DFT results

compound	space group	system	method	remark	result
low-density a-InGaZnO$_4$ (ρ = 4.75 g/cm³)	-	In atom (bonded to 4 O and 1 H; to 5 O without the defect; 2.23 Å from the defect) at an O vacancy holding one H (charge -1; as H on metal; the missing O was bonded to 2 In and 1 Ga; nearest metals Ga at 1.8 Å, In at 2.2 Å, Zn at 2.7 Å, Ga at 3.0 Å and In at 3.2 Å)	r2SCAN meta-GGA	such values missed their lab check, which had only other elements; a learned potential made the glass; it may ionize in a larger cell; metals trap two of the electrons, and in HSE06 such forms are almost never as stable as charge +1	¹¹⁵In C_Q 248 MHz; quadrupolar asymmetry parameter η$_Q$ 0.88
non-crystalline SiCN hydrogenated to 39 at.% H (cell formula Si$_{36}$N$_{22}$C$_{28}$H$_{54}$)	-	reaction Si-C + H2S → Si-SH + H-C of one molecule with one Si-C bond, pre-reaction complex at one 1.92 Å Si–C bond chosen for a low-energy transition state, attacked Si bonded to 2 N and 2 C, leaving C bonded to 1 H and 3 Si at 93°, 102° and 146° to that bond	r²SCAN+rVV10	the glass is a bond-switching model	distance between the attacked Si and the leaving C 1.93 Å; Si–S distance (attacked atom to the molecule's S) 4.38 Å; internuclear distance r from the transferred H to the S of the attacking molecule 1.34 Å; C(leaving)–H(transferred) distance 3.53 Å
free-standing (110) film of 8 cation layers cut from zinc blende (F-43m) ZnO	-	hkl relative to a 4.5 Å × 4.5 Å × 4.5 Å cell, unpassivated	r²SCAN+rVV10	this method missed its lab check	surface relaxation of the metal-layer spacing d_1,2 compared with the bulk crystal (first layer outermost, mean of both surfaces) -17.8 %; surface relaxation of the metal-layer spacing d_2,3 compared with the bulk crystal (first layer outermost, mean of both surfaces) 4.9 %; surface relaxation of the metal-layer spacing d_3,4 compared with the bulk crystal (first layer outermost, mean of both surfaces) -2.3 %; surface relaxation of the metal-layer spacing d_4,5 compared with the bulk crystal (first layer outermost, mean of both surfaces) 1.8 %
Ru (0001), bare	-	reaction Ru(chd)(CO)3 → Ru(chd)(CO)2* + CO* (Ru(chd)(CO)3 = tricarbonyl(1,3-cyclohexadiene)ruthenium) at a full inhibitor layer of 3-hexyne (bound by hexyne → C6H9* + ½ H2; 3.2 per nm²), 1.57 nm² slab cell, gas phase at 10 Pa	transition-state theory on rev-vdW-DF2//r²SCAN+rVV10	not checked against measurements; a higher saddle may lie on the way; from a constrained structure, not a true saddle; with estimated vibrations	log10 of the net rate per site in s⁻¹ at 150 °C, for this reaction in the absence of competing ones -19.3; log10 of the net rate per site in s⁻¹ at 250 °C, for this reaction in the absence of competing ones -16.4; log10 of the net rate per site in s⁻¹ at 350 °C, for this reaction in the absence of competing ones -14.9
Ta-N bond-breaking reaction in wet etching of an oxidized tantalum nitride surface (modeled as the cluster TaO(OH)$_2$-NHTaO(OH)$_2$) by aqueous OH⁻	-	microsolvated by 3 additional H2O, c(etchant) = 1 mol/L, bond hydrolysis	PBE0-D3(BJ)/SMD//B3LYP-D4	this method missed its lab check; the metal has fewer neighbors than in many solids, so may react far more easily than its film; the metal may hold too few waters; ωB97M-V's barriers on metals are below measured ones; forms with a further bridge, which can be much lower, were left out	Gibbs free energy barrier at 25 °C (largest rise from the reactants or any preceding minimum) 30.6 kJ/mol; log10 of the reaction rate per bond in 1/s from the Eyring equation at 25 °C with 1 M etchant 7.4
cyclo-CH$_2$CH$_2$CH$_2$CH$_2$CHCH adsorption structure on Mo(321)	-	-	rev-vdW-DF2	-	shortest adsorbate-to-substrate C–Mo bond distance 2.17 Å; shortest adsorbate-to-substrate H–Mo bond distance 2.14 Å; d$_{max}$(C-C) within the adsorbate 1.53 Å; adsorbate C–H bond length 1.15 Å
gaseous POI	-	name: iodooxophosphorus	binary-encounter-Bethe (BEB) theory on Hartree-Fock orbitals with an ωB97M-V threshold	not checked against measurements	10 eV total electron ionisation (EI) cross-section 0.000717 Å²; 12 eV total electron ionisation (EI) cross-section 0.718 Å²; 15 eV total electron ionisation (EI) cross-section 2.07 Å²; 20 eV total electron ionisation (EI) cross-section 4.22 Å²; 30 eV total electron ionisation (EI) cross-section 6.99 Å²; 50 eV total electron ionisation (EI) cross-section 8.91 Å²
reaction Rh(C2H4)2(acac)(g) + 1/2 CH3CH2OH(g) → Rh(s) + 3/2 CH2CO(g) + 2 C2H4(g) + C2H2(g) + CO(g) + 5/2 H2(g)	-	acac: acetylacetonate	ωB97M-V with measured sublimation enthalpies	this method missed its lab check	Δ$_r$H(298 K) 5.20 eV
AlN	-	aluminum–nitrogen divacancy, charge +3, spin 3/2, about Cs symmetry, nucleus: Al with 4 N at 1.87 to 1.90 Å, 1.9 Å from the atom with the most spin, mean of 2 alike	HSE06 hybrid DFT	a state with opposed spins is lower; the ground state is unsure; the isotropic part lacks core polarization	²⁷Al principal hyperfine constant A$_{ii}$ (smallest in magnitude) -7.76 MHz; intermediate-magnitude principal value of the ²⁷Al hyperfine tensor -9.18 MHz; ²⁷Al principal hyperfine constant A$_{ii}$ (largest in magnitude) -9.45 MHz
gaseous TiMeCl⁺	-	doublet, cation of: chloro(methyl)titanium	ωB97X-D3(BJ)	-	ZPE 0.948 eV; lowest harmonic frequency 51 cm⁻¹; max. harmonic vib. freq. 3144 cm⁻¹
aqueous reaction H3PO4 + Sc(OH)2(OSc(OH)2(H2O))(H2O) → Sc(OH)2(OP(O)(OH)2)(H2O) + Sc(OH)3(H2O)	-	un-ionized molecules at 1 M in pure water, without explicit solvation	r²SCAN-D4/SMD//B3LYP-D4	checked against only a few measurements	Δ$_r$G(25 °C) -20.6 kJ/mol
SiHCl$_2$ surface species on an WSi$_2$(112) slab (tetragonal, Si-terminated)	-	-	optB88-vdW//rev-vdW-DF2	the same calculation in rev-vdW-DF2 missed its lab check; some starts fell apart, so it may be short-lived	reaction energy to form it from the gases HCl, SiH$_4$ and H$_2$ -2.75 eV
amorphous Si$_2$N$_2$O (1.7 NH$_2$/nm², 3.4 OH/nm², 3.4 NH/nm²)	-	reaction N-H* + PH2(tBu) → N-PH(tBu)* + H2 (PH2(tBu) = (tert-butyl)phosphine), 1.18 nm² slab cell, gas phase at 10 Pa	transition-state theory on optB88-vdW//r²SCAN+rVV10	r2SCAN+rVV10 missed its lab check on sticking probabilities; its edge-sharing tetrahedra may be unusually reactive; one patch of a glass that a learned potential made; the slab has a lower form; with estimated vibrations	log10 of the net rate per site in s⁻¹ at 150 °C, for this reaction in the absence of competing ones -20.3; log10 of the net rate per site in s⁻¹ at 250 °C, for this reaction in the absence of competing ones -16.5; log10 of the net rate per site in s⁻¹ at 350 °C, for this reaction in the absence of competing ones -13.9; log10 of the net rate per site in s⁻¹ at 450 °C, for this reaction in the absence of competing ones -12.0
an extra Cu atom in organosilicate glass (SiCOH) with one methyl group to three Si	-	charge +1, mean over cells	r²SCAN+rVV10 on r²SCAN geometries	not checked against measurements; the glass is a bond-switching model	overall barrier to travel 10 Å from the most stable position 0.75 eV
hydroxylated m-ZrO$_2$($\bar{1}$11) with 4.5 bridging OH/nm²	-	reaction [C4H8O]H* + Ru(EtCp)2 → [C4H8O]Ru(EtCp)* + EtCpH (Ru(EtCp)2 = bis(ethylcyclopentadienyl)ruthenium) at a full inhibitor layer of butanal (bound by butanal + H* → C4H9O*; 3.0 per nm²), 1.33 nm² slab cell, gas phase at 10 Pa	transition-state theory on r²SCAN+rVV10	not checked against measurements; from a constrained structure, not a true saddle; the separated products may be too high; with estimated vibrations	log10 of the net rate per site in s⁻¹ at 150 °C, for this reaction in the absence of competing ones -17.9; log10 of the net rate per site in s⁻¹ at 250 °C, for this reaction in the absence of competing ones -14.8; log10 of the net rate per site in s⁻¹ at 350 °C, for this reaction in the absence of competing ones -12.7
CCHCHCHC(ads) → CCHCHCC(ads) + H(ads) on the Ir(211) surface	-	-	harmonic transition-state theory on optB88-vdW//rev-vdW-DF2	the same calculation in rev-vdW-DF2 missed its lab check on barriers	base-10 logarithm of the forward reaction rate constant in s⁻¹ at 200 °C 4.4; base-10 logarithm of the forward reaction rate constant in s⁻¹ at 300 °C 6.0; base-10 logarithm of the forward reaction rate constant in s⁻¹ at 400 °C 7.1; log10 of the reverse rate constant in s⁻¹ at 300 °C, per site at unit coverages 5.9
the gas-phase dissociative ionization e⁻ + SiFCl3 → SiCl3 + F⁺ + 2 e⁻	-	-	ωB97M-V//ωB97X-D3(BJ)	not checked against measurements	minimum energy thermochemically required for the reaction at 0 K 24.06 eV
diamond cubic Si	Fd-3m	Sc on Si's site, charge 0, spin 1/2, about Cs symmetry, nucleus: Sc with 4 Si at 2.61 to 2.67 Å, part of the defect, 2.67 Å from the atom with the most spin	DD-PBE0 on HSE06 geometries	not checked against measurements; sensitive to the k-mesh	e²qQ/h of ⁴⁵Sc 1.21 MHz
lanthanum and niobium co-doped HfO$_2$, monoclinic P21/c polymorph, 6.25% and 6.25% of cation sites respectively	-	Hf$_{28}$La$_2$Nb$_2$O$_{64}$ SQS supercell, one configuration, matched to the polar phase's (001) plane at 0% biaxial strain, own lowest-energy orientation	r2SCAN meta-GGA	not checked against measurements	average low-frequency dielectric constant at constant strain 19.9; static relative permittivity perpendicular to the film plane, strain held fixed, long axis along the normal and twofold axis lying in the plane 16.4; direction-averaged optical permittivity 4.69; smallest principal component of the clamped static dielectric tensor 16.0; intermediate principal static κ at fixed strain 21.4; maximum principal value of the clamped static dielectric tensor (constant strain) 22.1
trigonal Te	P3$_1$21	Ni at an interstitial site	r²SCAN+rVV10	-	nearest-neighbour Ni–Te distance, charge state +1 2.53 Å
product complex of the gas-phase ligand exchange Cu(iPr-amd) + AlH3 → CuH + AlH2(iPr-amd)	-	singlet; iPr-amd: N,N'-diisopropylacetamidinate	r²SCAN-D4//ωB97X-D3(BJ)	not checked against measurements	298 K enthalpy referenced to the isolated reactants -303.5 kJ/mol
amorphous 5:1:6 indium-gallium-zinc oxide	-	H atom (neighbours In at 1.87 Å (which has 5 O), In at 2.08 Å (5 O), In at 2.36 Å (5 O); nearest O at 2.61 and 2.65 Å) at an O vacancy holding two H (charge 0; as two H on metals; the missing O was bonded to 3 In; nearest metals In at 2.0 Å, In at 2.4 Å, In at 2.5 Å, In at 2.6 Å and In at 3.1 Å)	HSE06 on r²SCAN geometries	such values missed their lab check, which had only other elements; a learned potential made the glass; includes a lasting rearrangement of the glass	nuclear quadrupole coupling constant C_Q of ²H 0.055 MHz; quadrupolar asymmetry parameter η$_Q$ 0.34
zinc-blende Si$_{0.5}$Ge$_{0.5}$	F$\bar{4}$3m	Fe at an interstitial site, ordered alloy, lowest-energy configuration for each charge state	HSE06 hybrid DFT	not checked against measurements	CTL (+1/0) referenced to the valence band edge, cell volume changed hydrostatically by -1.5% 0.683 eV; CTL (+1/0) referenced to the valence band edge, cell volume changed hydrostatically by +1.5% 0.759 eV; thermodynamic transition level +1/0 above the valence band edge for -2% biaxial strain on (001), in the most stable defect orientation 0.556 eV; thermodynamic transition level +1/0 above the valence band edge for +2% biaxial strain on (001), in the most stable defect orientation 0.613 eV; thermodynamic transition level (+1/0) relative to the valence band maximum, uniaxial stress along [110] giving -1% strain, energetically preferred orientation 0.637 eV; thermodynamic transition level (+1/0) relative to the valence band maximum, uniaxial stress along [110] giving +1% strain, energetically preferred orientation 0.699 eV
SiI$_2$CH$_3$(ads) on TiSi$_2$(021) (C49 structure, Si termination, a < c < b)	-	-	optB88-vdW//rev-vdW-DF2	the same calculation in rev-vdW-DF2 missed its lab check	reaction energy of formation from gaseous CH$_4$, SiH$_4$, HI and H$_2$ -2.39 eV
gas-phase reaction ZnH(OiPr) → Zn(OiPr) + H	-	-	PBE0-D3(BJ)	-	Zn-H bond length to the leaving ligand in the reactant 1.497 Å; Σ(Wiberg-Mayer bond orders) to the leaving ligand 0.67; relaxed force constant of the cleaved bond, before cleavage 242 N/m; net Bader charge on the leaving group in the reactant -0.30 e; non-ZPE-corrected dissociation energy to fragments in their unrelaxed geometries 340 kJ/mol
*Mo(NH$_2$)Cl$_2$ → *Mo(HCl)(NH)Cl on β-Mo$_2$N(001) (Mo/N termination)	-	-	r²SCAN+rVV10//rev-vdW-DF2	this method puts whole depositions too far uphill	reaction energy E$_{rxn}$, non-interacting separate adsorbates 1.90 eV
gas-phase dissociation SeH(SiMe3) → Se(SiMe3) + H	-	-	B2GP-PLYP-D3(BJ)//ωB97X-D3(BJ)	not checked against measurements	bond cleavage energy at 0 K 3.19 eV
CaTiO$_3$ with the perovskite structure	-	(111) film at +2% biaxial strain, space group Pc, pseudocubic axes a ≤ b ≤ c	PBEsol on r²SCAN+rVV10 geometries	not checked against measurements	average a-axis dynamical effective charge of oxygen -3.07 e; average Born dynamical charge of O along b -3.07 e; mean oxygen Born dynamical charge along c -2.99 e
hydroxylated monoclinic HfO2(001), with 7.6 bridging OH per nm²	-	Ta atom (in Cl4Ta; bonded to 4 Cl, and to 2 O of the surface) of the adsorbed product of the step O-H* + TaCl5 → O-TaCl4* + HCl, coverage 0.95 per nm²	r²SCAN ΔSCF on r²SCAN+rVV10 geometries	its lab check passed, but had no case like this; its calibration, in a metal, may not carry over; the product may have lower forms; less sure for a transition metal in a compound	E$_B$(Ta 4f7/2) (adsorbate-free surface E$_{vac}$ = 0, calibrated to one experimental line) 31.65 eV
reaction Ni(EtCp)2* + O* → Ni(cyclo[C(CHCH3)CHCHCHCH])(EtCp)* + OH* on Ni(111)	-	-	optB88-vdW//rev-vdW-DF2	the same calculation in rev-vdW-DF2 missed its lab check; the barrier may be too low, as DFT didn't follow the whole path	E$_a$ relative to separately adsorbed reactants 0.94 eV
the gas-phase ligand exchange Ta(CH3)3Cl2 + Si2H6 → TaH(CH3)3Cl + SiH3SiH2Cl	-	-	ωB97M-V//ωB97X-D3(BJ)	not checked against measurements	enthalpy barrier at 298 K with respect to the free reactants on the singlet potential energy surface 106.4 kJ/mol
Y$_3$Os$_8$B$_6$	Fmmm	r2SCAN-relaxed structure, a < b < c	LAK + Boltzmann transport with a constant mean free path	not checked against measurements	[ρ(B) − ρ(0)]/ρ(0) (orbital, B ⊥ J, mean of three axes, Bλ = 100 T nm) 3.8 %; [ρ(B) − ρ(0)]/ρ(0) (orbital, B ⊥ J, mean of three axes, Bλ = 1000 T nm) 79 %; orbital Δρ/ρ (B ∥ I, three-axis average, Bℓ = 100 T nm) 1.8 %; orbital Δρ/ρ (B ∥ I, three-axis average, Bℓ = 1000 T nm) 27 %